DFT results

| formula | space group | case | functional | remark | result | expt. |
|---|---|---|---|---|---|---|
| BiSbTe$_{3}$ | Cm, monoclinic | Cm order with 48% unlike pairs | PBE+D3(BJ) | - | crystal density 7.277 g cm⁻³; mean NN distance 3.051 Å; lattice parameter along the a axis 20.22 Å; b 4.328 Å; unit-cell parameter c 14.16 Å; lattice parameter β (conventional cell) 128.0 ° | - |
| CaSi$_{2}$ | I4/mmm, tetragonal | - | DFT-PBEsol | - | crystal density 2.750 g cm⁻³; mean NN distance 2.683 Å; lattice parameter along the a axis 3.373 Å; unit-cell parameter c 10.22 Å; shortest interatomic distance involving Ca 2.983 Å | CaSi2 (R-3m): density = 2.5 g/cm³ (298 K) |
| Cd$_{2}$BeS$_{2}$Se | P3m1, trigonal | - | DFT-PBE | - | crystal density 4.509 g cm⁻³; mean NN distance 2.360 Å; lattice parameter along the a axis 3.989 Å; unit-cell parameter c 10.07 Å; average of the 4 shortest interatomic distances from the Be site 2.296 Å | - |
| SiSn | P6$_{3}$/mmc, hexagonal | - | DFT-r2SCAN | - | crystal density 5.407 g cm⁻³; mean NN distance 2.828 Å; lattice parameter along the a axis 3.901 Å; unit-cell parameter c 6.842 Å; shortest interatomic distance involving Sn 2.828 Å | - |
| Ag$_{2}$In$_{2}$NF | P4mm, tetragonal | at 10 GPa | DFT (LDA) | - | crystal density 9.203 g cm⁻³; mean NN distance 2.174 Å; first-shell ⟨d⟩ at the N site 2.110 Å | - |
| Rb2PbCdBr6 | P4/mmm | - | DFT-PBEsol | - | crystal density 4.399 g cm⁻³; mean NN distance 2.979 Å; lattice parameter along the a axis 5.724 Å; unit-cell parameter c 11.18 Å; first-shell ⟨d⟩ at the Br site 2.815 Å | - |
| Pt$_{2}$SeTe$_{3}$ | Pm, monoclinic | - | DFT-PBEsol | - | crystal density 10.19 g cm⁻³; mean NN distance 2.623 Å | - |
| TlAlNP | R3m, rhombohedral | at 3 GPa | DFT-PBEsol | - | crystal density 6.940 g cm⁻³; mean NN distance 2.156 Å; average of the 4 shortest interatomic distances from the Al site 1.989 Å | - |
| CrMoO6 | Pmm2 | - | DFT-PBE | - | crystal density 3.313 g cm⁻³; mean NN distance 1.729 Å; lattice parameter along the a axis 3.600 Å; b 7.126 Å; unit-cell parameter c 4.766 Å; average of the 5 shortest interatomic distances from the Cr site 1.763 Å | - |
| Nb | - | - | DFT-PBEsol | - | crystal density 8.856 g cm⁻³; mean NN distance 2.829 Å; lattice parameter along the a axis 3.266 Å; average of the 8 shortest interatomic distances from the Nb site 2.829 Å | density = 8.57 g/cm³ (at STP), a = 3.301 Å (bcc, 298 K) |
| TiIn | P4/mmm, tetragonal | - | DFT-PBE | - | crystal density 7.009 g cm⁻³; mean NN distance 3.003 Å; lattice parameter along the a axis 3.003 Å; unit-cell parameter c 4.273 Å; shortest interatomic distance involving In 3.003 Å | - |
| SrAgSeH | P4/nmm, tetragonal | - | DFT-PBE | - | crystal density 5.652 g cm⁻³; mean NN distance 2.653 Å; lattice parameter along the a axis 4.217 Å; unit-cell parameter c 9.103 Å; average of the 4 shortest interatomic distances from the H site 2.510 Å | - |
| Ta$_{2}$Nb$_{2}$TiWN$_{6}$ | P$\bar{6}$, hexagonal | - | DFT-PBE | - | crystal density 10.66 g cm⁻³; mean NN distance 2.075 Å; lattice parameter along the a axis 5.192 Å; unit-cell parameter c 5.763 Å; average of the 6 shortest interatomic distances from the Ti site 2.140 Å | - |
| ZrSi$_{3}$O$_{8}$ | P2/m, monoclinic | - | DFT (LDA) | - | crystal density 4.740 g cm⁻³; mean NN distance 1.806 Å; lattice parameter along the a axis 4.308 Å; b 2.801 Å; unit-cell parameter c 8.810 Å; lattice parameter β (conventional cell) 90.10 ° | - |
| ScBN$_{2}$ | P3m1, trigonal | - | rev-vdW-DF2 | - | crystal density 3.757 g cm⁻³; mean NN distance 1.819 Å; lattice parameter along the a axis 2.936 Å; unit-cell parameter c 9.918 Å; first-shell ⟨d⟩ at the Sc site 1.995 Å | - |
| Ni3ZnSi | Pm-3m | - | DFT-PBE | - | crystal density 6.077 g cm⁻³; mean NN distance 2.269 Å; lattice parameter along the a axis 4.192 Å; average of the 6 shortest interatomic distances from the Si site 2.096 Å | - |
| zinc-blende SiGe | - | - | DFT-r2SCAN | - | crystal density 3.927 g cm⁻³; mean NN distance 2.400 Å | - |
| PtAl | P3m1, trigonal | - | DFT-PBE | - | crystal density 11.90 g cm⁻³; mean NN distance 2.580 Å; lattice parameter along the a axis 2.955 Å; unit-cell parameter c 16.39 Å; average of the 12 shortest interatomic distances from the Pt site 2.819 Å | PtAl (P213): density = 12.8 g/cm³ (X-ray) |
| Co3ZnN | Pm-3m | - | DFT-PBE | doubtful | crystal density 8.111 g cm⁻³ | - |
| Hf$_{2}$Si$_{3}$C$_{3}$Sn$_{2}$ | R3m, rhombohedral | - | DFT (LDA) | - | crystal density 7.553 g cm⁻³; mean NN distance 2.162 Å; lattice parameter along the a axis 3.162 Å; unit-cell parameter c 54.45 Å; first-shell ⟨d⟩ at the Hf site 2.729 Å | - |
| TiTaO$_{4}$ | Cmc2$_{1}$, orthorhombic | - | DFT-PBEsol | - | crystal density 6.623 g cm⁻³; mean NN distance 1.929 Å; lattice parameter along the a axis 3.640 Å; b 15.95 Å; unit-cell parameter c 5.057 Å; average of the 7 shortest interatomic distances from the Ti site 2.178 Å | - |
| SrHfCl2 | P-3m1 | - | DFT-PBEsol | - | crystal density 6.823 g cm⁻³; mean NN distance 2.785 Å; lattice parameter along the a axis 3.333 Å; unit-cell parameter c 8.525 Å; average of the 3 shortest interatomic distances from the Cl site 2.694 Å | - |
| AgMo$_{7}$ | Im$\bar{3}$m, cubic | - | DFT-PBEsol | - | crystal density 10.48 g cm⁻³; mean NN distance 2.717 Å; lattice parameter along the a axis 6.275 Å; average of the 8 shortest interatomic distances from the Ag site 2.717 Å | - |
| NbReS2Se2 | P3m1 | - | PBE+D3(BJ) | - | crystal density 7.314 g cm⁻³; mean NN distance 2.467 Å; lattice parameter along the a axis 3.320 Å; unit-cell parameter c 11.92 Å; average of the 6 shortest interatomic distances from the Re site 2.459 Å | - |
| Al2TeSe | R3m | - | PBE+D3(BJ) | - | crystal density 3.946 g cm⁻³; mean NN distance 2.548 Å; lattice parameter along the a axis 3.901 Å; unit-cell parameter c 24.96 Å; average of the 4 shortest interatomic distances from the Al site 2.564 Å | - |
| SiSe$_{2}$ | I$\bar{4}$2d, tetragonal | - | DFT-PBE | - | crystal density 3.748 g cm⁻³; mean NN distance 2.311 Å; lattice parameter along the a axis 5.984 Å; unit-cell parameter c 9.207 Å; average of the 4 shortest interatomic distances from the Si site 2.311 Å | SiSe2 (phase not stated): density = 3.665 g/cm³ |
| NiZn | R$\bar{3}$m, rhombohedral | started as CuPt type | DFT-PBE | - | crystal density 8.430 g cm⁻³; mean NN distance 2.531 Å; lattice parameter along the a axis 2.644 Å; unit-cell parameter c 12.11 Å; shortest interatomic distance involving Ni 2.531 Å | - |
| La$_{2}$Ag$_{4}$PbGa | R$\bar{3}$m, rhombohedral | - | DFT (LDA) | - | crystal density 9.513 g cm⁻³; mean NN distance 2.902 Å; lattice parameter along the a axis 4.975 Å; unit-cell parameter c 24.10 Å; average of the 8 shortest interatomic distances from the Pb site 3.130 Å | - |
| HfNb$_{7}$N$_{8}$ | P2/m, monoclinic | - | DFT-PBEsol | - | crystal density 9.194 g cm⁻³; mean NN distance 2.166 Å; lattice parameter along the a axis 5.405 Å; b 3.098 Å; unit-cell parameter c 10.29 Å; lattice parameter β (conventional cell) 99.69 ° | - |
| NiPt | R$\bar{3}$m, rhombohedral | spins alternating (11-20) planes | DFT-PBEsol | - | crystal density 16.26 g cm⁻³; mean NN distance 2.490 Å | - |
| GaAl$_{3}$As$_{2}$N$_{6}$ | P3m1, trigonal | - | DFT-PBE | - | crystal density 4.121 g cm⁻³; mean NN distance 1.930 Å; lattice parameter along the a axis 3.162 Å; unit-cell parameter c 17.90 Å; first-shell ⟨d⟩ at the As site 2.061 Å | - |
| HfZr | P$\bar{6}$m2, hexagonal | - | DFT-PBEsol | - | crystal density 10.18 g cm⁻³; mean NN distance 3.120 Å; lattice parameter along the a axis 3.171 Å; unit-cell parameter c 5.052 Å; average of the 12 shortest interatomic distances from the Zr site 3.145 Å | - |